crystal & case & method & remark & reaction energy per molecule (from the uncoated surface and the gas, negative if favourable) [eV] & reaction energy per area (from the uncoated surface and the gas, negative if favourable) [eV/nm²] \\
\hline
hydroxylated rutile SnO2(110), with 4.7 terminal OH and 4.7 bridging OH per nm² & ordered monolayer of the silanetriol C18H40O3Si (O-H* + R-Si(OH)3 → O-Si(OH)2R* + H2O, R = octadecyl), 3.11 molecules per nm², 2 per cell & rev-vdW-DF2 & not checked against measurements; sensitive to the slab's thickness; the silanes aren't cross-linked & -1.83 & -5.7 \\